Crystal & System & Functional & Remark & Result \\
\hline
a-Al2O3 with F coverage of 7.2 nm⁻² & C atom (bonded to H and 2 C) of intact adsorbed hexafluoroacetylacetone (enol), coverage 0.90 per nm² & r²SCAN+rVV10 & one small patch, and a learned potential made the glass; the surface is metastable, as it has a lower form & bonded C–H distance 1.08 angstrom; length of the C–C bond 1.39 angstrom; height along the surface normal, measured from the adsorbate-free slab's topmost heavy atom 1.6 angstrom \\
GaN(10-10) (clean surface) & C atom (in C5HF6O2; bonded to H and 2 C) of reacted hexafluoroacetylacetone (enol) (split into C5HF6O2 (on Ga and N) and H (on N)), coverage 1.01 per nm² & r²SCAN+rVV10 & other products may be lower & bonded C–H distance 1.08 angstrom; shortest C–C bond length 1.35 angstrom; C-C bond length (max) 1.52 angstrom; height along the surface normal, measured from the adsorbate-free slab's topmost heavy atom 2.3 angstrom \\